{"compound": "tetragonal LuNiSiN", "space_group": "No. 129", "method": "PBEsol", "cell volume per atom [Å3/atom]": 12.8}
{"compound": "tetragonal BeCuSn2As4", "space_group": "No. 121", "method": "PBEsol", "formation enthalpy [eV atom⁻¹]": -0.04}
{"compound": "orthorhombic MgCd3Se2Te2", "space_group": "No. 35", "method": "r2SCAN", "remark": "without LO-TO splitting", "highest phonon wavenumber at q = 0 (without LO–TO splitting) [cm⁻¹]": 271}
{"compound": "tetragonal Pd3Au", "space_group": "No. 139", "system": "2 GPa", "method": "HSE06", "D(E) averaged from about 0.2 eV below to about 0.2 eV above EF [states/eV per atom]": 0.907, "Fermi-surface average of vF [10⁵ m/s]": 4.068}
{"compound": "tetragonal MgZnTe2", "space_group": "No. 115", "system": "(100)-plane biaxial strain: +0.5%", "method": "PBEsol on HSE06 bands with spin–orbit coupling", "isotropically averaged electron mobility μe at 300 K [cm² V⁻¹ s⁻¹]": 595.5, "directionally averaged electron mobility in the plane of the applied strain at T = 300 K [cm² V⁻¹ s⁻¹]": 597.8, "μn (300 K, normal to strain plane) [cm² V⁻¹ s⁻¹]": 590.9, "Tr(μh)/3 at T = 300 K [cm² V⁻¹ s⁻¹]": 65.19, "average hole drift mobility in the plane of strain at 300 K [cm² V⁻¹ s⁻¹]": 51.02, "p-type carrier mobility at 300 K, perpendicular to the plane of applied strain [cm² V⁻¹ s⁻¹]": 93.54}
{"compound": "B2 RuZr", "space_group": "Pm-3m", "method": "PET-OMat-S (machine-learned potential)", "highest zone-center phonon frequency of the computed cell [cm⁻¹]": 218.4}
{"compound": "trigonal SnPtS2Se2", "space_group": "No. 164", "method": "rev-vdW-DF2", "formation enthalpy [eV atom⁻¹]": -0.41}
{"compound": "trigonal InGa5As3Sb3", "space_group": "No. 156", "system": "under biaxial strain of +2.4% in the (0001) plane, other dimensions fixed", "method": "r2SCAN", "remark": "doubtful: two programs disagree under PBEsol", "total energy per atom referenced to zero strain [meV atom⁻¹]": 13.11}
{"compound": "In7P2As2Sb3", "space_group": "R3m", "system": "+2.4% uniaxial strain along [0001], other dimensions held", "method": "r2SCAN", "⟨dNN⟩ [Å]": 2.684, "minimum distance from P to its nearest neighbors [Å]": 2.593, "longest P–X distance (X = first-shell neighbor) [Å]": 2.669}
{"compound": "LaScSe2", "space_group": "P4/mmm", "method": "r2SCAN", "density [g/cm^3]": 5.648, "⟨dNN⟩ [Å]": 2.924, "a-axis length [Å]": 4.146, "c lattice constant [Å]": 5.847, "mean La-site bond distance (CN = 6) [Å]": 2.929}
{"compound": "tetragonal HfPtZnCu", "space_group": "No. 119", "method": "HSE06", "computed bandgap [eV]": 0.00}
{"compound": "Y4N2BrCl5", "space_group": "Cm", "method": "r2SCAN+D3(BJ)-ATM", "hole conductivity effective mass (directional harmonic mean) [m_e]": 2.470, "mixing energy relative to Y2NCl3 and Y2NBr3 in the C2/m structure [meV atom⁻¹]": -3.325}
{"compound": "beta-W-type Nb3In", "system": "3 GPa", "method": "AM05", "D(E) averaged from about 0.2 eV below to about 0.2 eV above EF [states/eV per atom]": 1.520}
{"compound": "orthorhombic ZrTiNi6", "space_group": "No. 65", "method": "PBEsol", "formation enthalpy [eV atom⁻¹]": -0.42}
{"compound": "tetragonal MgBe2HgTe4", "space_group": "No. 111", "method": "SCAN+rVV10", "formation enthalpy [eV atom⁻¹]": -0.44}
{"compound": "Au7Rh", "space_group": "Fm-3m", "method": "OFR2", "D(E) averaged from about 0.2 eV below to about 0.2 eV above EF [states/eV per atom]": 0.546}